Calculated properties

tin on the Al sublattice at the Σ3 (112)[1-10] symmetric tilt grain boundary in RuAl with the CsCl structure, segregant areal density 4.59 nm^-2 by r²SCAN -> shortest tin-ruthenium distance 2.57 angstrom, shortest tin-aluminum distance 3.06 angstrom, Bader charge q_B of the Sn impurity 0.59 e, dilation normal to the GB plane relative to the clean GB 0.19 angstrom